* rutile-structured TiO$_2$ with Ti-site co-substitution of 1 Al and 1 Ta per 8-f.u. supercell, lowest arrangement found, (101) film clamped to the lattice of MoO2, space group P1, the ideal rutile cell's axes: r²SCAN+rVV10 (remark: this method missed its lab check; for one orientation of the dopants; the cell is polar, so this may be a frozen ferroelectric's response; r2SCAN+rVV10 missed a lab check of how strain shifts anatase's soft mode; undoped rutile TiO2 comes out much too soft) soft-mode frequency along the a axis 33 1/cm, wavenumber of the soft transverse optical phonon polarised along b 33 1/cm, wavenumber of the soft transverse optical phonon polarised along c 113 1/cm, relative contribution of the soft mode to the lattice dielectric constant along a 0.55, ratio of the soft-mode dielectric strength to the ionic permittivity along b 0.41, soft-mode dielectric strength normalised to the sum over all polar phonons (E ∥ c) 0.12
* BaPdAs$_2$ (space group Cmcm), r2SCAN structure, axes c < a < b: PBEsol + Boltzmann transport with a constant mean free path (remark: the same calculation in r2SCAN missed its lab check; may not be converged; so anisotropic that a polycrystal's value can lie far from the mean) single-band carrier concentration at 295 K from the absolute value of the mean R$_H$ 1.56 ×10²² cm⁻³, Hall mobility at 295 K normalized to a 1 nm mean free path 1.70 cm² V⁻¹ s⁻¹
* SiO$_2$ in a low-density amorphous state, one H2 molecule, at one cell's bottleneck, centred 3.24 Å from the nearest atom of the undisturbed glass, closest contact H to O 2.95 Å: r²SCAN+rVV10 (remark: the glass is a bond-switching model; the top is approximate, as no saddle converged) hop length d over the migration barrier 1.3 Å, maximum displacement of any glass atom between the initial and final states of the hop 0.0 Å, activation energy for that single hop out of the shallower well (coarser computational settings) 0.00 eV, diffusion barrier of that individual hop from its more stable site, with coarser settings 0.01 eV
* reaction Ni(iPr-dad)* → Ni* + iPr-dad* on Ni/Si-terminated NiSi(111), iPr-dad: 1,4-diisopropyl-1,4-diazabutadiene: rev-vdW-DF2 (remark: this method puts whole depositions too far uphill; the surface itself rearranges) ΔE of reaction with adsorbates at infinite separation -0.52 eV
* interstitial H in amorphous In-Ga-Zn oxide (In:Ga:Zn = 2:3:1), charge -1, with H bonded to In at 1.78 Å, In at 1.96 Å, and 2.44 Å from the nearest O: r2SCAN meta-GGA (remark: a learned potential made the glass; this method's wavenumbers just missed their lab check) maximum harmonic vibrational wavenumber of H 1663 1/cm, Bader net charge on hydrogen -0.42 e
* amorphous form of InGaZnO$_4$, O atom (bonded to 3 In and 1 Ga at 1.88 to 2.54 Å), defect-free, quenched sample 2: r²SCAN with semicore states (remark: such values missed their lab check; a learned potential made the glass) ¹⁷O C_Q 3.67 MHz
* the gas-phase dissociation YH(OMe)2⁺ (rearranged) → YH(OMe)⁺ + OCH3: ωB97M-V//ωB97X-D3(BJ) (remark: not checked against measurements) energy change on dissociation at 0 K 3.22 eV
* gaseous Sn(NEtMe)4: PBE0-D3(BJ) d$_{min}$(Sn-N), central atom to ligand 2.018 Å, longest tin-nitrogen distance from centre to ligand 2.042 Å, IAO net atomic charge on the central tin atom 1.46 e, Q$_{Bader}$ of the central Sn 2.18 e
* gas-phase CO elimination from Ni(CO)(PF$_3$)⁻ yielding Ni(PF$_3$)⁻: ωB97M-V//ωB97X-D3(BJ) (remark: not checked against measurements; the double hybrid and the other functionals disagree) energy change on dissociation at 0 K 1.65 eV
* unimolecular decomposition of the free CFI cation to F + CI⁺: ωB97M-V//ωB97X-D3(BJ) (remark: not checked against measurements) energy change on dissociation at 0 K 4.26 eV
* gaseous SiFI3⁻, doublet, anion of: fluorotriiodosilane: ωB97X-D3(BJ) Si–F interatomic distance 1.620 Å, shortest Si–I bond length (central atom to ligand) 2.514 Å, maximum Si–I distance (central atom to ligand) 2.635 Å, smallest ∠(F–Si–I) 96 °, widest F–Si–I angle 101 °, smallest I–Si–I valence angle 106 °
* dimerized Si(100)-(2×1) with one terminal Si-H bond per dimer atom, etch step (*Si)2(*SiH)SiCl + H2O(g) → (*Si)2SiCl(OH) + *SiH2 (H2O breaking the Si-Si dimer bond), 1.18 nm² cell: r²SCAN+rVV10 (remark: its k-points omit Γ, so the gap may be too wide) slab HOMO energy vs. vacuum before the reaction step -5.46 eV, energy of the lowest unoccupied state of the initial slab, referenced to vacuum -3.78 eV
* CH$_3$NCH$_2$_ads → CH$_3$NCH_ads + H_ads on aluminum-terminated Al$_3$Ti(110): harmonic transition-state theory on RPBE//rev-vdW-DF2 log10 of the forward rate constant in s⁻¹ at 200 °C 8.0, log10 of the forward rate constant in s⁻¹ at 300 °C 9.0, log10 of the forward rate constant in s⁻¹ at 400 °C 9.6, log10 of the site-normalized backward rate constant in s⁻¹ at unit coverages, 300 °C 10.4, log10 γ at 300 °C, γ = reaction probability per gas-surface collision -6.2
* amorphous Si3N4 with 4.3 NH2 and 4.3 NH per nm², (diisopropylamino)silane adsorbed, 1.16 nm² cell: r²SCAN+rVV10 (remark: not checked against measurements; one patch of a glass that a learned potential made; the slab has a lower form) E$_{ads}$ of the molecule (negative = bound) -0.68 eV
* isolated neutral O–Y diatomic system, lowest electronic state found, the interaction energy over the bare nuclei's repulsion: scalar-relativistic r²SCAN (remark: not checked against measurements) screening function Φ(R = 1 Å) 0.00857, screening function Φ(R = 1.1 Å) 0.00488, screening function Φ(R = 1.2 Å) 0.00235, screening function Φ(R = 1.3 Å) 0.000543, screening function Φ(R = 1.4 Å) -0.000772, screening function Φ(R = 1.5 Å) -0.00172
* aqueous Si(OH)$_3$-OSiH$_3$ + H$_2$F$_3$⁻ reaction (Si–O cleavage, SiO$_2$ cluster model), 3 further explicit waters, etchant at 1 mol/L, an alternative to the lowest path found, associative path: LC-ωPBE-D3(BJ)/SMD//B3LYP-D4 (remark: this method missed its lab check) maximum Gibbs energy rise from the reactants or any minimum to a later transition state at 25 °C 56.1 kJ/mol